First-principles data

Within ωB97X-D3(BJ), MoF5 + CH3 → MoF4 + CH3F (abstraction, gas phase) is found to have a Hirshfeld charge of Mo in the first product of 1.01 e, a length of the newly formed C–F bond in the second product of 1.39 Å, a Mayer bond order (MBO) of the newly formed C–F bond in the second product of 0.86 and a Hirshfeld partial charge q(C) in the second product of -0.01 e.

the MoCl4 + HCl abstraction channel of the gas-phase H + MoCl5 reaction was studied in ωB97X-D3(BJ), where its Hirshfeld charge of Mo in the first product equals 0.61 e, its length of the newly formed H–Cl bond in the second product equals 1.28 Å and its Mayer bond order (MBO) of the newly formed H–Cl bond in the second product equals 0.99.